Simulation summary

Ca3Hg2 [P4/mbm]; r²SCAN+rVV10; elongation of the equilibrium crystal shape 1; equilibrium morphology flatness 1.022; fraction of the Wulff shape covered by the predominant {hkl} family 33 %; Wulff-averaged surface energy 0.76 J m-2; E_form (5 nm NP) -0.338 eV/atom; particle sphericity from the Wulff construction 0.97
Y2Ir3Si4 [Cmce]; r2SCAN meta-GGA; elongation of the equilibrium crystal shape 1.04; equilibrium morphology flatness 1.1; fraction of the Wulff shape covered by the predominant {hkl} family 27 %; Wulff-averaged surface energy 1.616 J m-2; E_form (5 nm NP) -0.794 eV/atom; particle sphericity from the Wulff construction 0.97
NiMn2S4 [Fd-3m]; r2SCAN meta-GGA (remark: with most of the surface rearranged); elongation of the equilibrium crystal shape 1; equilibrium morphology flatness 1; Wulff-averaged surface energy 0.511 J m-2; E_form (5 nm NP) -0.744 eV/atom
La2Ni2Te [P-6m2]; r²SCAN+rVV10; elongation of the equilibrium crystal shape 1; equilibrium morphology flatness 1.107; Wulff-averaged surface energy 0.99 J m-2; E_form (5 nm NP) -0.651 eV/atom; particle sphericity from the Wulff construction 0.95
Sr4V3O10 [I4/mmm]; r2SCAN meta-GGA; elongation of the equilibrium crystal shape 1; equilibrium morphology flatness 1.467; fraction of the Wulff shape covered by the predominant {hkl} family 42 %; Wulff-averaged surface energy 0.99 J m-2; E_form (5 nm NP) -2.941 eV/atom; particle sphericity from the Wulff construction 0.86
BaIn2P2 [P21/m]; r²SCAN+rVV10; elongation of the equilibrium crystal shape 1.08; equilibrium morphology flatness 1.04; fraction of the Wulff shape covered by the predominant {hkl} family 59 %; Wulff-averaged surface energy 0.61 J m-2; E_form (5 nm NP) -0.622 eV/atom; particle sphericity from the Wulff construction 0.832
ScTi2Sn [Cmcm]; r²SCAN+rVV10; elongation of the equilibrium crystal shape 1; equilibrium morphology flatness 1.66; fraction of the Wulff shape covered by the predominant {hkl} family 40 %; Wulff-averaged surface energy 1.518 J m-2; E_form (5 nm NP) -0.198 eV/atom; particle sphericity from the Wulff construction 0.88
Hf2TcIn [P4/mmm]; r²SCAN+rVV10; elongation of the equilibrium crystal shape 1; equilibrium morphology flatness 1.26; fraction of the Wulff shape covered by the predominant {hkl} family 25 %; Wulff-averaged surface energy 2.06 J m-2; E_form (5 nm NP) -0.153 eV/atom; particle sphericity from the Wulff construction 0.94
ZrRhP [Pnma]; r²SCAN+rVV10; elongation of the equilibrium crystal shape 1; equilibrium morphology flatness 1.06; fraction of the Wulff shape covered by the predominant {hkl} family 37 %; Wulff-averaged surface energy 2.207 J m-2; E_form (5 nm NP) -1.145 eV/atom; particle sphericity from the Wulff construction 0.93
ScHf3 [P63/mmc]; r2SCAN meta-GGA; elongation of the equilibrium crystal shape 1.08; equilibrium morphology flatness 1; fraction of the Wulff shape covered by the predominant {hkl} family 41 %; Wulff-averaged surface energy 1.874 J m-2; E_form (5 nm NP) 0.333 eV/atom; particle sphericity from the Wulff construction 0.97
Hf3Ge2 [P4/mbm]; r2SCAN meta-GGA; elongation of the equilibrium crystal shape 1.01; equilibrium morphology flatness 1; fraction of the Wulff shape covered by the predominant {hkl} family 56 %; Wulff-averaged surface energy 1.925 J m-2; E_form (5 nm NP) -0.476 eV/atom; particle sphericity from the Wulff construction 0.96
Ta4MoC4 [I4/m]; r2SCAN meta-GGA; elongation of the equilibrium crystal shape 1; equilibrium morphology flatness 1.02; fraction of the Wulff shape covered by the predominant {hkl} family 66 %; Wulff-averaged surface energy 2.08 J m-2; E_form (5 nm NP) -0.394 eV/atom; particle sphericity from the Wulff construction 0.81